We ran HISS on a 2D sheet of CeH2P2O6 [P-3m1, trigonal] (1L) and found that its calculated direct band gap is 4.070 eV. We ran HSE06 on ZnCd2Te3 (010) [Cc, monoclinic] (d_slab = 13.5 Å) and found that its electron affinity is 3.65 eV.